{"compound": "MgAu₂In", "space_group": "Pmmn, orthorhombic", "method": "r²SCAN", "states at the Fermi level per eV per atom of its element (Au 5d)": 0.066, "states at the Fermi level per eV per atom of its element (In 5s)": 0.096, "states at the Fermi level per eV per atom of its element (In 5p)": 0.44}
{"compound": "ErRh3Si2", "space_group": "Imma", "method": "r²SCAN", "states at the Fermi level per eV per atom of its element (Er 5d)": 0.24, "states at the Fermi level per eV per atom of its element (Rh 4d)": 0.12, "states at the Fermi level per eV per atom of its element (Si 3p)": 0.092}
{"compound": "Y₄SbPS₂", "space_group": "P2/m, monoclinic", "method": "r²SCAN", "states at the Fermi level per eV per atom of its element (Y 4d)": 0.56, "states at the Fermi level per eV per atom of its element (Sb 5s)": 0.002, "states at the Fermi level per eV per atom of its element (Sb 5p)": 0.13, "states at the Fermi level per eV per atom of its element (P 3p)": 0.078, "states at the Fermi level per eV per atom of its element (S 3p)": 0.063}
{"compound": "Au2AgAl", "space_group": "I4/mmm", "method": "r²SCAN", "states at the Fermi level per eV per atom of its element (Au 5d)": 0.075, "states at the Fermi level per eV per atom of its element (Ag 4d)": 0.055, "states at the Fermi level per eV per atom of its element (Al 3p)": 0.37}